[r²SCAN] OsAl (Pm-3m), Ir migration by the vacancy mechanism, on Os's site, paired with a vacancy of Os, rich limits set by the pure elements or spontaneous vacancies, ignoring other compounds (remark: this method missed its lab check; an upper bound; diffusion in real samples may be far faster): activation energy of diffusion with equilibrium vacancies, Os-rich = 4.34 eV, activation energy of diffusion with equilibrium vacancies, Al-rich = 3.45 eV